a short-circuited W(110)/Hf$_{0.5}$Zr$_{0.5}$O$_{2}$(001)/W(110) capacitor with a polar Pca2_1 film (8 cation planes thick, ordered alloy, bcc W strained to fit the film, abrupt single-domain model, polarization counted from cubic fluorite, with Al in place of all the outermost cations and 1/2 O removed for each outermost cation at its top interface) was studied in PBEsol on r²SCAN+rVV10 geometries (remark: not checked against measurements), where its difference between the polarities in the two interfaces' mean electron barrier (polarized up minus down) equals -0.60 eV and its energy difference between the polarities (polarized up minus down) equals -0.40 J/m². Within RPBE on r²SCAN+rVV10 geometries, a shorted capacitor of polar (Pca21) Hf0.5Zr0.5O2 (111) between Ru(0001) electrodes (6 cation planes thick, ordered alloy, hcp Ru strained to fit the film, abrupt single-domain model, polarization counted from cubic fluorite, with 1/2 O added for each outermost cation at its top interface) (remark: not checked against measurements) is found to have a difference between the polarities in the two interfaces' mean electron barrier (polarized up minus down) of -0.02 eV and an energy difference between the polarities (polarized up minus down) of -0.46 J/m².